First-principles data

Si3Ge3N8 [C2] by AM05 => me* 0.39 m_e
Pb3C2Ge [Cm] by MACE-MPA-0 (machine-learned potential) => compression modulus 56 GPa
SnZrS4, atomically thin sheet by MACE-MPA-0 (machine-learned potential) => formation energy from the elements -0.90 eV/atom
NbW2 [I4/mmm], +1.6% equibiaxial strain in (001), other strain components zero by PBE => average nearest-neighbor distance 2.799 Å, d_min(W–first shell) 2.780 Å, distance from W to its farthest first-shell neighbor 2.839 Å
Li13Sn5 [P-3m1], uniaxial strain ε = +1.6% along [1-100] by r²SCAN => mean density of states in a window of roughly ±0.4 eV centred on EF 0.178 states/eV per atom, strain energy per atom 0.910 meV/atom, applied uniaxial stress (σ > 0 for tension) 0.949 GPa
defect chalcopyrite cadmium thioaluminate, (110) biaxial strain, ε = -1.2% by PBEsol => me* 0.28 m_e
Mg3CdSe4 [P-43m] by PBE => volume per atom 27.6 Å^3/atom
In2Ga2AlN5 [Imm2], +2% equibiaxial strain in (001), other strain components zero by PBEsol => average nearest-neighbor distance 1.993 Å, d_min(Al–first shell) 1.922 Å, distance from Al to its farthest first-shell neighbor 1.944 Å